Crystal  Space group  Case  Functional  Remark  Result
VCu₅  No. 10  -  r2SCAN  -  R at 589 nm 61.79 %; n(589 nm) 3.514; extinction coefficient at 589 nm 4.051; n(193 nm) 1.277; extinction coefficient at 193 nm 2.087
Sc3AsTe2  C2/c  (010) surface, 18.0 Å film  optB88-vdW  -  average DOS within approximately ±0.2 eV of the Fermi level 0.724 states/eV per atom
MnCo₅Ga₄  No. 123  -  PBEsol  -  average DOS within approximately ±0.2 eV of the Fermi level 0.592 states/eV per atom; spin polarization around the Fermi energy 43.31 %; max. atomic spin moment ms 2.783 Bohr magnetons
CoC₄N₂H₈O₄  No. 12  nanosheet, 2-layer  rVV10  doubtful: the run may have ended in a false, metastable or unconverged electronic or spin state  vacuum work function 4.68 eV
silver tetracyanoborate  No. 215  Cl at the C position (ClC), doped with 6.25% chlorine  LDA  -  total spin moment per cell 1 Bohr magnetons; max. atomic spin moment ms 1.409 Bohr magnetons
Cu₆InGa  No. 187  neutral antisite In on the Cu sublattice (InCu) (site 1 of 2), 24-atom cell, μi = μi(pure element)  LDA  doubtful: it includes the strain energy of another functional's geometry  formation energy 0.57 eV
TiPtGe2  Pmc21  (010) surface, 6.4 Å film  r2SCAN  -  mean nearest-neighbour distance 2.505 Å; film thickness (nucleus to nucleus) 4.674 Å; shortest interatomic contact 2.435 Å
3R β-CuCNS  -  vanadium at the Cu position, doped with 6.25% vanadium  r2SCAN  -  total spin moment per cell 4 Bohr magnetons
Sb3AsS6  P21/m  -  rVV10  -  cell length a 11.65 Å; lattice parameter b 3.855 Å; lattice parameter c 11.86 Å; mass density 4.097 g/cm3; mean nearest-neighbour distance 2.532 Å; lattice angle β of the conventional cell 105.7 deg
Ag₂CuNTe₄  No. 113  -  PET-MAD-S 1.6 (machine-learned potential)  -  enthalpy of formation 0.28 eV/atom
NbReS₄  No. 2  nanosheet, 2-layer  r2SCAN+D3(BJ)  -  mean nearest-neighbour distance 2.397 Å; vertical height h between the lowest and highest atoms 9.620 Å; mean spacing of neighbouring layers 6.131 Å
MnNb₂S₄Se₂  No. 156  Ti at the Nb position (TiNb) (site 2 of 2), site fraction 1/8  HSE06  not the ground state; doubtful: the cells may differ in a second way, such as a distortion that only some of them made, so their differences needn't come from the stated change  total spin moment per cell 18.45 Bohr magnetons; max. atomic spin moment ms 3.748 Bohr magnetons
Ir₂Rh₂Zn₂AlIn  No. 111  -  r2SCAN  -  enthalpy of formation -0.53 eV/atom
SnGeTe2  Pm  Pb substituting for Ge (site 2 of 2), 1 in 8  r2SCAN+rVV10+SOC  doubtful: it includes the strain energy of another functional's geometry  substitution energy E_sub -0.74 eV
SnSi₇  No. 11  -  HSE06  -  average DOS within approximately ±0.4 eV of the Fermi level 0.105 states/eV per atom
InGaSe₃  No. 36  nanosheet, 1 monolayer  r2SCAN+D3(BJ)  -  enthalpy of formation -0.65 eV/atom